Calculations on In2GeS4 [Pnma] with r2SCAN yield a static dielectric constant of 16.6.
Calculations on protoenstatite (magnesium metasilicate) with r2SCAN yield a static dielectric constant of 6.6. As measured, MgSiO3 (enstatite, Pbca) has a static permittivity of 8.23.
With r2SCAN, we obtain for double perovskite Ba2MgTeO6 a static dielectric constant of 14.3.
With r2SCAN, we obtain for BaSi6ON8 [Imm2] a static dielectric constant of 11.7.
With r2SCAN, we obtain for Li2WO3(TeO3) [P21/c] a static dielectric constant of 14.3.
With r2SCAN and HSE06, we obtain for NaCa3RuO6 [R-3c] a static dielectric constant of 16.1.
With r2SCAN and r2SCAN+rVV10, we obtain for rubidium zinc bromide [P21/c] a static dielectric constant of 6.2.
Calculations on InWO4 [P21/c] with r2SCAN+U and HSE06 yield a static dielectric constant of 38.2.
With r2SCAN, we obtain for CaY4S7 [Cm] a static dielectric constant of 21.8.
With r2SCAN, we obtain for Rb2PaF7 [C2/c] a static dielectric constant of 10.8.
Calculations on MgZn3Se4 [P-43m] with r2SCAN yield a static dielectric constant of 8.8.
With r2SCAN+U, we obtain for TiNb3O6 [R-3] a static dielectric constant of 21.0.